First-principles data

EuFe4P12 in Im-3, neutral P-on-Fe antisite, 34-atom cell; r²SCAN; mean density of states in a window of roughly ±0.4 eV centred on EF: 0.320 states/eV per atom; spin polarization around the Fermi energy: 61.70 %; total spin moment per cell: 13.04 Bohr magnetons; largest on-site spin moment: 6.354 Bohr magnetons
GeHfO3 in R3m, no. 160, Al incorporated on the Ge sublattice, 1 in every 7 substituted; HSE; calculated widest gap in the density of states around EF: 2.394 eV; calculated gap between the highest occupied and lowest unoccupied levels: 2.394 eV; total spin moment per cell: 1 Bohr magnetons; largest on-site spin moment: 0.142 Bohr magnetons
Cr4N in Fdd2, (110) surface, 9.4 Å film; GGA-PBEsol; mean density of states in a window of roughly ±0.2 eV centred on EF: 0.979 states/eV per atom
CaMgS2 in Cmcm, no. 63; GGA-PBEsol (remark: doubtful); hole conductivity effective mass (directional harmonic mean): 0.499 mₑ
AuAg3In in R3m, no. 160, Pb incorporated on the In sublattice, 1 in every 7 substituted; r²SCAN; length of lattice vector a: 3.048 Å; c-axis length: 35.09 Å; doped-site bond distance d_avg, averaged over the 12 nearest neighbours: 3.080 Å; change in cell volume per atom: 1.218 %
PdGeSe4 in P2/m, no. 10, two-dimensional structure, 1-layer; HSE06+D3(BJ) (remark: doubtful: it includes the strain energy of another functional's geometry); enthalpy of formation: -0.08 eV/atom
ZrAg4, (110) thin film, t_film ≈ 14 Å, surface ∥ parent {210}_cubic, outermost Ag → Zn; HSE; calculated band gap: 0.00 eV
ScNiAl in P-62m, (10-10) surface, 11.8 Å film; GGA-PBEsol; surface energy γ: 1.97 J m⁻²
Ba2NH in R3m, no. 160, C incorporated on the N sublattice, 1 in every 7 substituted; HSE; calculated widest gap in the density of states around EF: 1.272 eV; calculated gap between the highest occupied and lowest unoccupied levels: 1.272 eV; total spin moment per cell: 1 Bohr magnetons; largest on-site spin moment: 0.331 Bohr magnetons
ScPdP (10-10) surface in P-62m, no. 189, slab thickness = 22.6 Å; r²SCAN; nearest-neighbor distance averaged over all atoms: 2.531 Å; z_max − z_min of the slab's atomic positions: 21.51 Å; shortest interatomic contact: 2.440 Å
PtSi3As2 in P1, no. 1, Au incorporated on the Pt sublattice (site 2 of 2), 1 in every 6 substituted; HSE (remark: doubtful: it includes the strain energy of another functional's geometry); ΔE_sub: 2.79 eV
Ba2CrNbO6 in Fm-3m, no. 225; HSE (remark: not the ground state); Poisson's ratio (Hill): 0.236; polycrystalline longitudinal sound velocity: 6.973 km/s; polycrystalline transverse sound velocity: 4.100 km/s; θD from elastic constants: 576.4 K